DFT results

At the r2SCAN ΔSCF on r2SCAN+rVV10 geometries level, an N atom (bonded to 2 C and Mo) of intact adsorbed Mo(NtBu)2(NMe2)2 on a-Al2O3 with OH coverage of 7.2 nm⁻² (areal coverage of 0.45 per square nanometer) (remark: its lab check passed, but had no case like this; one small patch, and a learned potential made the glass; the surface is metastable, as it has a lower form; at best metastable, as a reacted form is lower; a bond of the surface opens) shows a binding energy Eb of the nitrogen 1s level with respect to the vacuum level of the surface without adsorbates (calibrated to one measured line) of 403.62 eV.
According to HSE06 ΔSCF on r2SCAN+rVV10 geometries, a surface O atom (bonded to 4 La; 0.7 Å below the adsorbate-free surface's top heavy atom) beside intact adsorbed acetylacetone (enol) on bare hexagonal La2O3(0001) surface (areal coverage of 0.83 per square nanometer) (remark: its lab check passed, but had no case like this; the substrate's O line converged slowly; at best metastable, as a reacted form is lower; a little less sure, as it converged slowly) has an O 1s CLS relative to the substrate component of -0.10 eV.